DFT results

When HfWO$_5$ [Pm, monoclinic] (+1.5% biaxial strain in the (100) plane) is calculated with GGA-PBEsol, the calculated band gap is 0.18 eV.
When goethite (HFeO2) [Pnma] (spins ferromagnetic) is calculated with r2SCAN+rVV10 (remark: doubtful: it includes the strain energy of another functional's geometry), the energy of formation is -1.43 eV per atom. Experimentally, HFeO2 (goethite (α), Pnma) has a formation enthalpy of -559.3 kJ/mol, or -1.449 eV/atom (298 K).